Crystal	System	Method	Remark	Molar reaction enthalpy Δ_rH at T = 298 K [kJ/mol]
gas-phase oxidative addition of CH₄ to PtCl₂(CO)₂ to form PtH(CH₃)Cl₂(CO)₂	-	r2SCAN-D4//ωB97X-D3(BJ)	the same calculation in ωB97M-V missed its lab check on transition metals' reaction enthalpies	151.9
gas-phase oxidative addition Ru(chd)(CO)2 + HCl → RuH(chd)Cl(CO)2	chd: 1,3-cyclohexadiene	PBE0-D3(BJ)//ωB97X-D3(BJ)	the same calculation in ωB97M-V missed its lab check on transition metals' reaction enthalpies; the path may end in a higher isomer of the product	-94.5